Calculated properties

Ca₂HfO₄ in Pbam
functional: r2SCAN+rVV10
mean linear thermal expansion at 300 K in the full quasi-harmonic approximation by r2SCAN: 9.7 10⁻⁶/K
share of the positive part of the expansion at 300 K that modes with a negative Grüneisen parameter cancel, by r2SCAN: 0.00 %
lowest thermal expansion in any direction at 300 K by r2SCAN: 8.1 10⁻⁶/K
highest thermal expansion in any direction at 300 K by r2SCAN: 9.9 10⁻⁶/K

ZrMoN in P4/nmm
functional: r2SCAN
mean linear thermal expansion at 300 K in the full quasi-harmonic approximation by r2SCAN: 6.0 10⁻⁶/K
share of the positive part of the expansion at 300 K that modes with a negative Grüneisen parameter cancel, by r2SCAN: 0.00 %
lowest thermal expansion in any direction at 300 K by r2SCAN: 4.1 10⁻⁶/K
highest thermal expansion in any direction at 300 K by r2SCAN: 6.7 10⁻⁶/K

nickel orthotitanate in Fd-3m
functional: r2SCAN
mean linear thermal expansion at 300 K in the full quasi-harmonic approximation by r2SCAN: 6.5 10⁻⁶/K
share of the positive part of the expansion at 300 K that modes with a negative Grüneisen parameter cancel, by r2SCAN: 1 %

barium yttrium oxide in Pnma
functional: r2SCAN
mean linear thermal expansion at 300 K in the full quasi-harmonic approximation by r2SCAN: 10.0 10⁻⁶/K
share of the positive part of the expansion at 300 K that modes with a negative Grüneisen parameter cancel, by r2SCAN: 0.00 %
experiment: linear thermal expansion coefficient = 10.8 10⁻⁶/K (298 to 1273 K)

C14 FeBe₂ in P6₃/mmc
functional: r2SCAN
mean linear thermal expansion at 300 K in the full quasi-harmonic approximation by r2SCAN: 10.5 10⁻⁶/K
share of the positive part of the expansion at 300 K that modes with a negative Grüneisen parameter cancel, by r2SCAN: 0.00 %

ordered inverse spinel dizinc stannate in P4₁22
functional: r2SCAN
mean linear thermal expansion at 300 K in the full quasi-harmonic approximation by r2SCAN: 7.5 10⁻⁶/K
share of the positive part of the expansion at 300 K that modes with a negative Grüneisen parameter cancel, by r2SCAN: 0.00 %

TiNiIr₂ in P4/mmm
functional: r2SCAN
mean linear thermal expansion at 300 K in the full quasi-harmonic approximation by r2SCAN: 7.9 10⁻⁶/K
share of the positive part of the expansion at 300 K that modes with a negative Grüneisen parameter cancel, by r2SCAN: 0.00 %

rocksalt hafnium monocarbide
functional: r2SCAN
mean linear thermal expansion at 300 K in the full quasi-harmonic approximation by r2SCAN: 5.7 10⁻⁶/K
share of the positive part of the expansion at 300 K that modes with a negative Grüneisen parameter cancel, by r2SCAN: 0.00 %
experiment: linear thermal expansion coefficient = 6.59 10⁻⁶/K (fcc)

Sr₅La₅CuNi₄O₂₀ in P1
functional: r2SCAN
mean linear thermal expansion at 300 K in the full quasi-harmonic approximation by r2SCAN: 12.4 10⁻⁶/K
share of the positive part of the expansion at 300 K that modes with a negative Grüneisen parameter cancel, by r2SCAN: 0.00 %

cubic Laves phase lanthanum dialuminide in Fd-3m
functional: r2SCAN+rVV10
mean linear thermal expansion at 300 K in the full quasi-harmonic approximation by r2SCAN: 11.7 10⁻⁶/K
share of the positive part of the expansion at 300 K that modes with a negative Grüneisen parameter cancel, by r2SCAN: 0.00 %

ScTi₃N₄ in Cmmm
functional: r2SCAN
mean linear thermal expansion at 300 K in the full quasi-harmonic approximation by r2SCAN: 7.6 10⁻⁶/K
share of the positive part of the expansion at 300 K that modes with a negative Grüneisen parameter cancel, by r2SCAN: 0.00 %

BaSn₃O₄ in P-62c
functional: r2SCAN
mean linear thermal expansion at 300 K in the full quasi-harmonic approximation by r2SCAN: 16.8 10⁻⁶/K
share of the positive part of the expansion at 300 K that modes with a negative Grüneisen parameter cancel, by r2SCAN: 0.00 %
lowest thermal expansion in any direction at 300 K by r2SCAN: 11.0 10⁻⁶/K
highest thermal expansion in any direction at 300 K by r2SCAN: 17.6 10⁻⁶/K

BiInTe₂ in R-3m
functional: r2SCAN+rVV10
mean linear thermal expansion at 300 K in the full quasi-harmonic approximation by r2SCAN: 25.1 10⁻⁶/K
share of the positive part of the expansion at 300 K that modes with a negative Grüneisen parameter cancel, by r2SCAN: 0.00 %

MgRuP in Pnma
functional: r2SCAN
mean linear thermal expansion at 300 K in the full quasi-harmonic approximation by r2SCAN: 10.3 10⁻⁶/K
share of the positive part of the expansion at 300 K that modes with a negative Grüneisen parameter cancel, by r2SCAN: 0.00 %

TiNbC₂ in I4₁/amd
functional: r2SCAN
mean linear thermal expansion at 300 K in the full quasi-harmonic approximation by r2SCAN: 6.1 10⁻⁶/K
share of the positive part of the expansion at 300 K that modes with a negative Grüneisen parameter cancel, by r2SCAN: 0.00 %